Calculated properties

ωB97M-V/SMD//B3LYP-D4 gives H2O2/H3O⁺ oxidation of the Si-Si bond in the silicon cluster model SiH(SiH3)2-SiH3, in water (one-step oxidation by 1 molar preassociated etchant with 3 added explicit waters) (remark: this method missed its lab check) a G(reactant complex) − G(separated reactants) at 25 °C of 26.5 kJ mol⁻¹ and a transition-state Gibbs free energy relative to separated reactants, formation of 2 Si-O bonds with Si-Si and O-O cleavage and 3 H transfers at 25 °C of 134.2 kJ mol⁻¹.
G0W0@ωB97X-D3(BJ)//ωB97X-D3(BJ) gives gaseous Cu(OtBu) (name: (tert-butoxo)copper) (remark: not checked against measurements) an E_B of occupied level 7 (numbered from the HOMO, degenerate levels grouped) of 12.5 eV, an E_B of occupied level 8 (numbered from the HOMO, degenerate levels grouped) of 12.7 eV, an E_B of occupied level 9 (numbered from the HOMO, degenerate levels grouped) of 13.6 eV, an E_B of occupied level 10 (numbered from the HOMO, degenerate levels grouped) of 14.9 eV, an E_B of occupied level 11 (numbered from the HOMO, degenerate levels grouped) of 15.1 eV and an E_B of occupied level 12 (numbered from the HOMO, degenerate levels grouped) of 17.5 eV.